Mg2Sc2Ag3Zn in P-4m2, #115
functional: PET-MAD-S 1.6 (machine-learned potential)
E_form: -0.28 eV atom⁻¹

Cu2CdSiS2Se2 in Fmm2, #42
functional: r²SCAN+SOC
remark: doubtful: it includes the strain energy of another functional's geometry
E_form: -0.56 eV atom⁻¹

Ti2Sn3S4Se6 in Cm, #8, 2D slab, 1-layer-thick film
functional: PET-OMat-S+D3(BJ) (machine-learned potential)
E_form: -0.62 eV atom⁻¹

Sc2Ru3Al in Cmmm, #65
functional: vdW-DF3-opt2
E_form: -0.57 eV atom⁻¹

Mo2ReSSe5 in Cm, sheet, 1 layer
functional: optB88-vdW
remark: doubtful: it includes the strain energy of another functional's geometry
E_form: -0.42 eV atom⁻¹

IrRhZnIn in P-43m
functional: DFT-HSE06
E_form: -0.44 eV atom⁻¹

Na3CaTa4N8 in R-3m, #166
functional: DFT-r2SCAN
E_form: -1.23 eV atom⁻¹

WSi2C3 in Imm2
functional: PET-OMat-S (machine-learned potential)
E_form: 0.25 eV atom⁻¹

YPt2Al in R-3m
functional: r²SCAN+D3(BJ)+SOC
E_form: -1.16 eV atom⁻¹

Be2Hf in P6/mmm, #191
functional: TM
E_form: -0.19 eV atom⁻¹

HfTiNbN3 in P3m1
functional: DFT-PBEsol
E_form: -1.65 eV atom⁻¹

Mn6CoNiP8 in Cm, #8
functional: DFT-HSE06
remark: doubtful: it includes the strain energy of another functional's geometry
E_form: -0.01 eV atom⁻¹

NaLi2Sc6Nb3N12 in Fmm2, #42
functional: r²SCAN+D3(BJ)
E_form: -1.69 eV atom⁻¹

Ag5Al in Cmmm, #65
functional: DFT-PBEsol
E_form: -0.06 eV atom⁻¹

Fe3Co2Pd in P4/mmm, #123
functional: r²SCAN+rVV10
E_form: -0.15 eV atom⁻¹

Cs2NaFeH6 in P-3m1, #164
functional: DFT-PBEsol
E_form: -0.18 eV atom⁻¹

Pt4NiPd3Au4Ga4 in I4mm
functional: PET-OMat-S (machine-learned potential)
E_form: -0.37 eV atom⁻¹

Bi2SnO5 in Cmc2_1, #36
functional: SevenNet-0+D3(BJ) (machine-learned potential)
E_form: -1.44 eV atom⁻¹

KAlSTe in I2_12_12_1, #24
functional: DFT-r2SCAN
E_form: -1.17 eV atom⁻¹

ordered Sn0.375Si0.125Ge0.5C in Fmm2, #42
functional: DFT-HSE06
E_form: 0.49 eV atom⁻¹

SrPdAl3 in I4mm, #107
functional: optB88-vdW
remark: doubtful: it includes the strain energy of another functional's geometry
E_form: -0.61 eV atom⁻¹

Li2PdI6 in P-31m, #162
functional: mBEEF
remark: doubtful: it includes the strain energy of another functional's geometry
E_form: -0.80 eV atom⁻¹

Ag5BiTe6 in C2/m, #12
functional: DFT-r2SCAN
E_form: -0.06 eV atom⁻¹

ordered Mg0.5Cd0.5S0.5Te0.5 in Pmc2_1, #26
functional: DFT (LDA)
remark: doubtful: it includes the strain energy of another functional's geometry
E_form: -0.81 eV atom⁻¹